{"formula": "amorphous In-Ga-Zn oxide (In:Ga:Zn = 3:1:1)", "case": "In atom (bonded to 6 O; 3.57 Å from the defect) at an O vacancy holding two H (charge 0; as two H on metals; the missing O was bonded to 2 In and 2 Zn; nearest metals Zn at 1.9 Å, In at 2.2 Å, Zn at 2.5 Å, In at 2.5 Å and Zn at 3.0 Å)", "xc": "HSE06 on r2SCAN geometries", "remark": "such values missed their lab check, which had only other elements; a learned potential made the glass", "C_Q(¹¹⁵In) [MHz]": -265}
{"formula": "amorphous InGaZnO4 (a-InGaZnO4)", "case": "In atom (bonded to 5 O; 3.75 Å from the defect) at an O vacancy (charge 0; the missing O was bonded to 2 In and 1 Ga; nearest metals Ga at 1.7 Å, In at 1.9 Å, In at 2.7 Å, In at 3.5 Å and In at 3.6 Å)", "xc": "r2SCAN", "remark": "such values missed their lab check, which had only other elements; a learned potential made the glass", "C_Q(¹¹⁵In) [MHz]": -171, "ηQ": 0.35}
{"formula": "amorphous In-Ga-Zn oxide (In:Ga:Zn = 1:3:2)", "case": "In atom (with a share of the trapped electrons; neighbours O at 2.09, 2.17, 2.25 and 2.40 Å; nearest metal Zn at 2.67 Å; 3.27 Å from the defect) at interstitial H (charge -1; as a hydroxyl; nearest metals Ga at 2.4 Å, Zn at 2.6 Å, In at 2.9 Å, Zn at 3.0 Å and Zn at 3.0 Å)", "xc": "r2SCAN", "remark": "such values missed their lab check, which had only other elements; a learned potential made the glass; metals trap two of the electrons, and in HSE06 such forms are almost never as stable as charge +1; includes a lasting rearrangement of the glass; the sign means little, as η is near 1", "C_Q(¹¹⁵In) [MHz]": -186, "ηQ": 0.98}
{"formula": "a-In–Ga–Zn–O with cation ratio In:Ga:Zn = 2:1:1", "case": "In atom (bonded to 6 O at 2.05 to 2.32 Å), pristine, quenched model 4", "xc": "LAK on r2SCAN geometries", "remark": "such values missed their lab check, which had only other elements; a learned potential made the glass", "C_Q(¹¹⁵In) [MHz]": 200}
{"formula": "a-In–Ga–Zn–O with cation ratio In:Ga:Zn = 10:1:1", "case": "In atom (bonded to 6 O; to 7 O without the defect; 2.31 Å from the defect) at an O vacancy (charge +2; the missing O was bonded to 3 In and 1 Zn; nearest metals Zn at 2.1 Å, In at 2.2 Å, In at 2.3 Å, In at 2.3 Å and Ga at 3.4 Å)", "xc": "LAK on r2SCAN geometries", "remark": "such values missed their lab check, which had only other elements; a learned potential made the glass", "C_Q(¹¹⁵In) [MHz]": 110}
{"formula": "amorphous In-Ga oxide (In:Ga = 1:2)", "case": "In atom (bonded to 5 O at 2.05 to 2.28 Å), defect-free, quenched sample 1", "xc": "r2SCAN", "remark": "such values missed their lab check, which had only other elements; a learned potential made the glass", "C_Q(¹¹⁵In) [MHz]": -208, "ηQ": 0.74}
{"formula": "amorphous In-Ga-Zn oxide (In:Ga:Zn = 4:1:1)", "case": "In atom (bonded to 5 O at 2.04 to 2.31 Å), defect-free, quenched sample 2", "xc": "r2SCAN with semicore states", "remark": "such values missed their lab check, which had only other elements; a learned potential made the glass", "C_Q(¹¹⁵In) [MHz]": -192}
{"formula": "a-In–Ga–Zn–O with cation ratio In:Ga:Zn = 5:1:6", "case": "In atom (bonded to 5 O at 2.07 to 2.23 Å), pristine, quenched model 1", "xc": "HSE06 on r2SCAN geometries", "remark": "such values missed their lab check, which had only other elements; a learned potential made the glass; the sign means little, as η is near 1", "C_Q(¹¹⁵In) [MHz]": 226}